{"formula": "cubic TaMnCoAl", "sg": "F-43m, cubic", "xc": "DFT (r2SCAN)", "vibrational free energy (50 K) [meV/atom]": 46, "vibrational free energy (100 K) [meV/atom]": 44, "vibrational free energy (200 K) [meV/atom]": 34, "vibrational free energy (298 K) [meV/atom]": 13, "vibrational free energy (600 K) [meV/atom]": -89, "vibrational free energy (1000 K) [meV/atom]": -283}
{"formula": "tetragonal Sr3MnTiO7", "sg": "I4mm, tetragonal", "xc": "r2SCAN+U", "vibrational free energy (50 K) [meV/atom]": 58, "vibrational free energy (100 K) [meV/atom]": 57, "vibrational free energy (200 K) [meV/atom]": 47, "vibrational free energy (298 K) [meV/atom]": 29, "vibrational free energy (600 K) [meV/atom]": -64, "vibrational free energy (1000 K) [meV/atom]": -244}
{"formula": "trigonal Tl2TcF6", "sg": "P-3m1, trigonal", "xc": "DFT (r2SCAN)", "vibrational free energy (50 K) [meV/atom]": 39, "vibrational free energy (100 K) [meV/atom]": 33, "vibrational free energy (200 K) [meV/atom]": 9, "vibrational free energy (298 K) [meV/atom]": -23, "vibrational free energy (600 K) [meV/atom]": -164, "vibrational free energy (1000 K) [meV/atom]": -409}
{"formula": "C18H14MnN8O4", "sg": "P-1", "xc": "r2SCAN+rVV10", "vibrational free energy (50 K) [meV/atom]": 184, "vibrational free energy (100 K) [meV/atom]": 182, "vibrational free energy (200 K) [meV/atom]": 175, "vibrational free energy (298 K) [meV/atom]": 162, "vibrational free energy (600 K) [meV/atom]": 102, "vibrational free energy (1000 K) [meV/atom]": -19}
{"formula": "LaNiSn", "sg": "Pnma", "xc": "DFT (r2SCAN)", "vibrational free energy (50 K) [meV/atom]": 21, "vibrational free energy (100 K) [meV/atom]": 15, "vibrational free energy (200 K) [meV/atom]": -12, "vibrational free energy (298 K) [meV/atom]": -49, "vibrational free energy (600 K) [meV/atom]": -210, "vibrational free energy (1000 K) [meV/atom]": -482}
{"formula": "LaZn5", "sg": "P6/mmm", "xc": "DFT (r2SCAN)", "vibrational free energy (50 K) [meV/atom]": 23, "vibrational free energy (100 K) [meV/atom]": 17, "vibrational free energy (200 K) [meV/atom]": -7, "vibrational free energy (298 K) [meV/atom]": -42, "vibrational free energy (600 K) [meV/atom]": -195, "vibrational free energy (1000 K) [meV/atom]": -458}
{"formula": "Bi2SeS2", "sg": "R-3m", "xc": "r2SCAN+rVV10", "vibrational free energy (50 K) [meV/atom]": 23, "vibrational free energy (100 K) [meV/atom]": 16, "vibrational free energy (200 K) [meV/atom]": -10, "vibrational free energy (298 K) [meV/atom]": -47, "vibrational free energy (600 K) [meV/atom]": -206, "vibrational free energy (1000 K) [meV/atom]": -476}
{"formula": "orthorhombic CuAlTeSe", "sg": "I2_12_12_1, orthorhombic", "xc": "DFT (r2SCAN)", "vibrational free energy (50 K) [meV/atom]": 31, "vibrational free energy (100 K) [meV/atom]": 26, "vibrational free energy (200 K) [meV/atom]": 5, "vibrational free energy (298 K) [meV/atom]": -27, "vibrational free energy (600 K) [meV/atom]": -168, "vibrational free energy (1000 K) [meV/atom]": -413}
{"formula": "orthorhombic YIrGe2", "sg": "Immm, orthorhombic", "xc": "DFT (r2SCAN)", "vibrational free energy (50 K) [meV/atom]": 28, "vibrational free energy (100 K) [meV/atom]": 24, "vibrational free energy (200 K) [meV/atom]": 4, "vibrational free energy (298 K) [meV/atom]": -27, "vibrational free energy (600 K) [meV/atom]": -166, "vibrational free energy (1000 K) [meV/atom]": -410}
{"formula": "orthorhombic SrTi2O5", "sg": "Cmcm, orthorhombic", "xc": "DFT (r2SCAN)", "vibrational free energy (50 K) [meV/atom]": 65, "vibrational free energy (100 K) [meV/atom]": 64, "vibrational free energy (200 K) [meV/atom]": 55, "vibrational free energy (298 K) [meV/atom]": 38, "vibrational free energy (600 K) [meV/atom]": -49, "vibrational free energy (1000 K) [meV/atom]": -220}
{"formula": "monoclinic GaC4N2H4Cl3", "sg": "C2/c, monoclinic", "xc": "r2SCAN+rVV10", "vibrational free energy (50 K) [meV/atom]": 164, "vibrational free energy (100 K) [meV/atom]": 162, "vibrational free energy (200 K) [meV/atom]": 152, "vibrational free energy (298 K) [meV/atom]": 138, "vibrational free energy (600 K) [meV/atom]": 69, "vibrational free energy (1000 K) [meV/atom]": -64}
{"formula": "orthorhombic Ba2MnScTe5", "sg": "Cmc2_1, orthorhombic", "xc": "r2SCAN+rVV10", "vibrational free energy (50 K) [meV/atom]": 18, "vibrational free energy (100 K) [meV/atom]": 9, "vibrational free energy (200 K) [meV/atom]": -21, "vibrational free energy (298 K) [meV/atom]": -64, "vibrational free energy (600 K) [meV/atom]": -238, "vibrational free energy (1000 K) [meV/atom]": -530}
{"formula": "rhombohedral ScSbSe3", "sg": "R3m, rhombohedral", "xc": "r2SCAN+rVV10", "vibrational free energy (50 K) [meV/atom]": 25, "vibrational free energy (100 K) [meV/atom]": 20, "vibrational free energy (200 K) [meV/atom]": -3, "vibrational free energy (298 K) [meV/atom]": -38, "vibrational free energy (600 K) [meV/atom]": -187, "vibrational free energy (1000 K) [meV/atom]": -445}
{"formula": "Ba2Cu2Cd2S5", "sg": "C2/m", "xc": "DFT (r2SCAN)", "vibrational free energy (50 K) [meV/atom]": 27, "vibrational free energy (100 K) [meV/atom]": 22, "vibrational free energy (200 K) [meV/atom]": -1, "vibrational free energy (298 K) [meV/atom]": -36, "vibrational free energy (600 K) [meV/atom]": -184, "vibrational free energy (1000 K) [meV/atom]": -440}
{"formula": "tetragonal Ni2PdF6", "sg": "P4_2/mnm, tetragonal", "xc": "r2SCAN+U", "vibrational free energy (50 K) [meV/atom]": 51, "vibrational free energy (100 K) [meV/atom]": 49, "vibrational free energy (200 K) [meV/atom]": 37, "vibrational free energy (298 K) [meV/atom]": 17, "vibrational free energy (600 K) [meV/atom]": -83, "vibrational free energy (1000 K) [meV/atom]": -274}
{"formula": "CsCl-type MgPd", "xc": "DFT (r2SCAN)", "vibrational free energy (50 K) [meV/atom]": 33, "vibrational free energy (100 K) [meV/atom]": 30, "vibrational free energy (200 K) [meV/atom]": 11, "vibrational free energy (298 K) [meV/atom]": -17, "vibrational free energy (600 K) [meV/atom]": -148, "vibrational free energy (1000 K) [meV/atom]": -380}